Within PBE+U, MgCdSc4Se8 (F-43m) is found to have a theoretical band gap of 0.70 eV.

HfGeO4 (P-4m2) (on the lattice of HfSnO4) was studied in PBE, where its theoretical band gap equals 0.30 eV.